Computed values

compound, symmetry, system, method, remark, surface energy [J/m²]
Li₅MgMn₂N₃S, Pc, (110)-oriented surface, r²SCAN, -, 0.9
V9InSn2, P-3c1, (10-10) surface, GGA-PBEsol, -, 2.1
AcCoNi₄, P-6m2, (30-31)-oriented surface, GGA-PBEsol, -, 1.8
AgInSn₂As₄, I-4, (001)-oriented surface, r2SCAN+rVV10, -, 0.7
Mn₂SiO₄, I-42d, (112)-oriented surface, r²SCAN, perhaps lowered by a distortion, 1.2
Li3ScP2, P-3m1, (01-12) surface, r²SCAN, -, 0.8
ZrTa₃Mn₄, Im-3m, "(110)-oriented surface, ISPIN = 1", r²SCAN, -, 3.0
MgOs₂O₆, Pnn2, (102)-oriented surface, r²SCAN, -, 1.2
perovskite CeTaN₃, Pnma, (101)-oriented surface, r²SCAN, -, 1.5
Mg2SiSe4, I-4, (112) surface, r2SCAN+rVV10, may be polar, 1.0
FePdP, Pnma, (210)-oriented surface, r²SCAN, -, 1.2
HfFe₄Si₂, Pnnm, (201)-oriented surface, r²SCAN, -, 2.4
Hf3TaFe8, P3m1, (10-10) surface, r²SCAN, -, 2.6
TcMn₂Os, P4/mmm, (100)-oriented surface, r²SCAN, -, 2.6
K₄HgCdAsP, R3m, (0001)-oriented surface, r²SCAN, -, 0.2
Pb₂Ta₂O₇, Ima2, (110)-oriented surface, r²SCAN, -, 0.8
LiFeAlH₆, R3, "(01-15)-oriented surface, ISPIN = 1", r²SCAN, -, 0.6
Ho₃Ru₃InGa₈, Pm-3m, (111)-oriented surface, r²SCAN, -, 1.6
KNaTi2Te4, P2/c, (011) surface, r²SCAN, -, 0.3
Ni₃Pt₄, Immm, (011)-oriented surface, r²SCAN, -, 1.8
ZrNb₃Fe₈, P3m1, (01-12)-oriented surface, r²SCAN, -, 2.6
K2Sn2Se3, Pmmn, (111) surface, r2SCAN+rVV10, perhaps lowered by a distortion, 0.2
VMn₂C, Pnma, (301)-oriented surface, r²SCAN, -, 2.6
Fe₂Al₉, P2₁/c, (102)-oriented surface, r²SCAN, -, 1.4